Formula & System & Method & Shortest P–Ga interatomic distance [Å] & Spring constant for stretching between phosphorus and the closest gallium atom [eV/Å²] & P–As distance to the 2 nearest As neighbors [Å] & P–As stretching force constant for the 2 nearest As neighbors [eV/Å²] & 2nd to 3rd shortest P–Ga interatomic distance [Å] & Radial force constant k$_{r}$ between P and each of the 2nd to 3rd closest neighbouring Ga atoms [eV/Å²] \\
\hline
GaAs (gallium monoarsenide) & $\mathrm{P_{i}}$, charge state +1 & DFT-r2SCAN & 2.24 & 12.2 & 2.32 & 7.5 & 3.01 & 1.0 \\